| Compound | Space group | Case | Theory | Remark | Result |
|---|---|---|---|---|---|
| NbAs | I41md | free-standing 0.68 nm thick (112) film, 6 atomic layers, unlike faces with the top one Nb-terminated, with 3.2 O atoms/nm² adsorbed in an ordered layer on the top face | r2SCAN | magnetic here, unlike the bulk, perhaps spuriously | O height above the topmost atom of the film 1.23 Å; shortest O(ads)–Nb interatomic distance 1.93 Å |
| wurtzite ZnO | P63mc | S on O's site next to a vacancy of O, charge +1, spin 1/2, about Cs symmetry, nucleus: Zn with 3 O at 1.91 to 1.94 Å, 3.51 Å from the atom with the most spin | DD-PBE0 on HSE06 geometries | this charge is never the stable one; the isotropic part lacks core polarization | a<sub>iso</sub>(⁶⁷Zn) 13.8 MHz; ⁶⁷Zn anisotropic hyperfine constant b (A∥ = a + 2b) 2.43 MHz |
| amorphous GeS2 | - | reaction Ge-S + H2S → Ge-SH + H-S of one molecule with one Ge-S bond, at one 2.22 Å bond picked as typical, with the attacked Ge bonded to 4 S, and the leaving S to 2 Ge at an angle of 106° to the bond | transition-state theory on r2SCAN+rVV10 | not checked against measurements; a learned potential made the glass; no tunnelling or back reaction | log₁₀(k<sub>0</sub>/s⁻¹) at 25 °C, with the zero-point term absorbed into the prefactor k<sub>0</sub> 13.8; log10 of the reaction rate constant k in s⁻¹ at 400 °C, starting from the molecular precursor state beside the bond 2.4; log10 of the number of reactions per bond per second at 400 °C when equilibrated with the gas at 1 bar -2.4; log₁₀(k<sub>0</sub>/s⁻¹) at 400 °C, with the zero-point term absorbed into the prefactor k<sub>0</sub> 13.0; log10 of the reaction rate constant k in s⁻¹ at 900 °C, starting from the molecular precursor state beside the bond 6.6; log10 of the number of reactions per bond per second at 900 °C when equilibrated with the gas at 1 bar 1.0 |
| reaction Ni(tmeda)Cl2* → Ni(CH3N(CH3)CH2CHN(CH3)CH3)Cl2* + H* on Al-terminated NiAl(100) | - | tmeda: tetramethylethylenediamine | harmonic transition-state theory on RPBE//rev-vdW-DF2 | may be bound too weakly, as this method favours another spin; the barrier may be far too high, as the path may not begin at the reactant's lowest pose; it probably has a faster way to split | log10 of the forward rate constant in s⁻¹ at 200 °C 3.6; log10 of the forward rate constant in s⁻¹ at 300 °C 5.6; log10 of the forward rate constant in s⁻¹ at 400 °C 7.0; log₁₀(k_−1/s⁻¹), reverse step, per site with θ = 1 for each reacting adsorbate, T = 300 °C 3.0; log10 of the reactive sticking probability at 300 °C 0.0 |